First-principles data

At the r2SCAN meta-GGA level, LiAcCd2O4 (space group Cmcm) shows an electron density of states mass of 0.28 m_e, an effective density of conduction states at 300 K of 3.6e+18 per cm³, a distance to the next conduction band of 1.78 eV, a hole mass of 1.8 m_e, a hole density of states mass of 3.1 m_e and an effective density of valence states at 300 K of 1.4e+20 per cm³. At the r2SCAN meta-GGA level, CaTi2IrO8 (space group Cmmm) shows an electron density of states mass of 5.2 m_e, an effective density of conduction states at 300 K of 3e+20 per cm³, a distance to the next conduction band of its spin of 0.08 eV, a hole mass of 0.87 m_e, a hole density of states mass of 3.1 m_e and an effective density of valence states at 300 K of 1.4e+20 per cm³. At the r2SCAN+rVV10 level, Tl3CeDy2S6 (space group C2/m) shows an electron density of states mass of 5.8 m_e, an effective density of conduction states at 300 K of 3.5e+20 per cm³, a distance to the next conduction band of its spin of 0.00 eV, a hole density of states mass of 22 m_e, an effective density of valence states at 300 K of 2.5e+21 per cm³ and a distance to the next valence band of its spin of 0.92 eV. According to r2SCAN+U, Cd2CoO4 (space group P21/c) has an electron density of states mass of 2.4 m_e, an effective density of conduction states at 300 K of 9.4e+19 per cm³, a distance to the next conduction band of its spin of 0.00 eV, a hole mass of 2.9 m_e, a hole density of states mass of 3.4 m_e and an effective density of valence states at 300 K of 1.6e+20 per cm³.